Na₂In₂SiS₆ (Cc, monoclinic), B-on-Si substitution (B_Si), sublattice concentration 1/4 by DFT-PBEsol => net spin moment of the cell 1 μB, largest spin moment on one atom 0.242 μB
YSc₄InN₆ (P-3m1, trigonal), neutral interstitial H (Hᵢ), 36-atom supercell, elemental reference states by DFT-HSE06 (remark: doubtful: it includes the strain energy of another functional's geometry) => formation energy 1.12 eV
Ca₂MgS₃ (Immm, orthorhombic) by DFT-r2SCAN => formation energy -2.16 eV/atom
Zr₄S₇Se (Cm, monoclinic), two-dimensional crystal, 2-layer slab by DFT (LDA) => electron effective mass 0.43 m_e
SrGe, (001) film, about 10 Å thick, with Ca for the outermost Sr by DFT-PBEsol => work function 3.54 eV
BN (F-43m), Co substituting for B, 1 in 27 by DFT-HSE06 (remark: doubtful) => calculated widest gap near the Fermi level 2.171 eV [experimental value: undoped BN (zincblende, F-43m): band gap 6.4 eV (300 K)]
ZrPd2Zn2 (P4/mbm), (101) surface, 10.6 Å film by r²SCAN+SOC => density of states within about 0.2 eV of the Fermi level 0.562 states/eV per atom
Ti₅ZnGa₂(1 0 0) surface (I4/mmm, tetragonal), t_film = 7.9 Å by DFT-HSE06 => work function 3.99 eV
NbSeTe (R3m, rhombohedral) by DFT (LDA) => density of states within about 0.2 eV of the Fermi level 0.972 states/eV per atom, mean Fermi velocity 2.223 10⁵ m/s
Sc₄TlIn₃Se₈ (R-3m, rhombohedral) by r²SCANh+SOC => volume 25.7 Å³/atom
Ti3WRu2 (P4/mmm) by DFT-PBEsol => density of states within about 0.2 eV of the Fermi level 0.569 states/eV per atom, shear modulus (Hill average) 100.6 GPa, Young's modulus (Hill average) 262.7 GPa, elastic constant C11 375.4 GPa, elastic constant C12 160.2 GPa, elastic constant C13 144.3 GPa
TaW3Mo4 (Pmmm), V substituting for Mo (next to 8 W), 1 in 16 by SG4 (remark: doubtful: it includes the strain energy of another functional's geometry) => substitution energy -0.24 eV